When the etch step (*Ge)2(*GeH)Si(OH) + HF(g) + HF(g) → (*Ge)2(*GeH)SiF + HF(g) + H2O(g) (HF replacing OH, with a second HF as the proton's relay) on slab of Si0.5Ge0.5(100) with OH and H bonded to the Si and Ge atoms of each dimer, respectively, on alternating sides of the row (Si site with initial bond lengths Si-O 1.66 Å and Si-Ge 2.39, 2.39, 2.46 Å, breaking the 1.66 Å bond, 1.22 nm² cell) is calculated with r2SCAN+rVV10 (remark: one random arrangement of the alloy), the ZPE(TS) − ZPE(adsorbed reactant) is -0.04 eV.
When the etch step (*Ge)SiH2(OH) + HF(g) + H2O(g) → *GeH + H2O(g) + SiH2F(OH)(g) (HF breaking the last Si-Ge back bond, with H2O as the proton's relay) on Ge(111) with a monolayer of H (one on each outermost Ge atom) (simulation cell of 1.25 nm²) is calculated with r2SCAN+rVV10, the ZPE(TS) − ZPE(adsorbed reactant) is 0.03 eV, the zero-point energy correction to the TS energy with respect to the isolated reactants is 0.19 eV, the vibrational zero-point term in the energy of co-adsorption of both unreacted molecules is 0.16 eV and the zero-point correction ΔE_ZPE to the energy of reaction from isolated reactants to isolated products is 0.01 eV.
We ran r2SCAN+rVV10 on the reaction Ga(C2H5)3(g) → Ga(C2H5)2* + C2H5* (dissociative adsorption) at the two atoms of one dimer (bare As and bare As) on clean InAs(001)-β2(2×4) (the dimer is a top one, 2.96 nm² cell) and found that its zero-point correction to E_a from the adsorbed state is -0.01 eV, its ZPE correction to the transition state energy, referenced to the separated reactants is -0.01 eV, its zero-point correction to E_ads before reaction is 0.00 eV and its zero-point energy correction to the reaction energy from the separated reactants to the product is 0.04 eV.
When the reaction N-H* + N-B(NH2)2* → (N)2B(NH2)* + NH3 (condensation; following N-H* + BCl3 → N-BCl2* + HCl and then N-BCl2* + NH3 → N-BCl(NH2)* + HCl and then N-BCl(NH2)* + NH3 → N-B(NH2)2* + HCl; the grafted B is bonded to one NH of the surface) on β-Si3N4(0001) terminated with 6.0 NH2 and 6.0 NH groups per nm² (in-plane supercell area of 1.50 nm²) is calculated with r2SCAN+rVV10 (remark: the saddle covers only part of the step), the ΔZPE‡ is 0.04 eV.
We ran r2SCAN+rVV10 on the etch step H2O2(g) → H2O (near the surface, with no covalent bond to it) + O (on the site's neighbour Si and a further Si), with the surface's Si-Si and P-Si parted (the first reaction of H2O2 near the Si-Si back bond of (*Si)2(*SiH)SiH; doped with P; P in place of a subsurface Si, two bonds from the site) on Si(100)(2×1) with two H atoms per dimer (one on each Si) (simulation cell of 1.18 nm²) (remark: a state is metallic, and so sensitive to the k-mesh) and found that its ZPE(TS) − ZPE(adsorbed reactant) is -0.10 eV, its zero-point energy correction to the TS energy with respect to the isolated reactants is -0.06 eV and its ΔZPE for reactant adsorption is 0.04 eV.
When the reaction O-H* + BF3 → O-BF2* + HF (first ligand exchange) on hydroxylated α-Al2O3(0001), with 15.3 bridging OH per nm² (1.37 nm² cell) is calculated with r2SCAN+rVV10, the ΔE_ZPE for the forward barrier from the adsorbed state is -0.11 eV, the ZPE correction to the TS energy (relative to separated reactants) is -0.07 eV, the zero-point correction to the adsorption energy of the unreacted molecule is 0.04 eV and the ΔZPVE from isolated reactants to isolated products is -0.08 eV.
We ran r2SCAN+rVV10 on the etch step *Ru + *F → RuF(g) (the Ru is an adatom, and takes F from the terrace) on Ru(10-10) with 1.1 F per nm² on its terrace (0.92 nm² cell) (remark: its electronic state is in doubt; r2SCAN+rVV10's magnetism here may be an artefact; the saddle may be that of another motion) and found that its zero-point energy correction to the barrier height is 0.00 eV.
We ran r2SCAN+rVV10 on the etch step *AlCl + HCl(g) → *AlCl-Cl + H (on 1 N), where Cl is shared with Al (HCl splitting its H-Cl bond; once the site has reacted with 1 HCl) on clean (10-10) facet of AlN (simulation cell of 0.93 nm²) (remark: the molecule first splits at other atoms; the saddle covers only a later part of the step) and found that its zero-point correction to the activation barrier (from the start of the path) is -0.02 eV and its zero-point energy correction to the TS energy with respect to the isolated reactants is 0.14 eV.
When the etch step CH3Cl(g) → CH3 (on 1 Ti) + Cl (on 1 Ti) (CH3Cl breaking its C-Cl bond) on clean TiN(100) slab (surface area of 1.16 nm² per cell) is calculated with r2SCAN+rVV10 (remark: its electronic state is in doubt), the zero-point vibrational energy correction to the barrier from the adsorbed state is -0.10 eV, the ZPE correction to the transition-state energy (vs. separated reactants) is -0.07 eV, the ΔZPE of adsorption before reaction is 0.03 eV and the zero-point energy correction to the reaction energy, from separated reactants to product is -0.07 eV.
We ran r2SCAN+rVV10 on the etch step CCl4(g) → CCl3 (on 2 Ga) + Cl (on 1 Ga), where the CCl3 is held only through its Cl, with no bond from its C to the surface (CCl4 breaking its C-Cl bond) on bare GaN(10-10) (0.99 nm² cell) (remark: a structure isn't fully relaxed) and found that its ZPE(TS) − ZPE(adsorbed reactant) is -0.01 eV and its zero-point energy correction to the TS energy with respect to the isolated reactants is 0.01 eV.
When the reaction O-Si(SiCl3)Cl2* + iPrOH → O-Si(SiCl3)Cl(OiPr)* + HCl (co-reactant's ligand exchange; following O-H* + Si2Cl6 → O-Si(SiCl3)Cl2* + HCl; the grafted Si is bonded to one O of the surface; SiCl3 = trichlorosilyl) on SiO2(101) (α-cristobalite, 4.9 single silanols/nm²) (in-plane supercell area of 1.63 nm²) is calculated with r2SCAN+rVV10, the ΔE_ZPE for the forward barrier from the adsorbed state is -0.01 eV, the ZPE correction to the TS energy (relative to separated reactants) is 0.06 eV, the zero-point correction to the adsorption energy of the unreacted molecule is 0.07 eV and the ΔZPVE from isolated reactants to isolated products is -0.08 eV.
When the ligand transfer F* + AlCl3 → Cl* + AlFCl2, which hands Cl to a top Hf atom (originally bonded to 5 F and 1 O) on F-covered amorphous HfO2 (6.7 F atoms/nm²) (surface area of 1.19 nm² per cell) is calculated with r2SCAN+rVV10 (remark: one patch of a glass that a learned potential made; the saddle may be that of another motion; the surface is metastable, as it has a lower form), the zero-point vibrational energy correction to the barrier from the adsorbed state is -0.01 eV and the ZPE correction to the transition-state energy (vs. separated reactants) is 0.04 eV.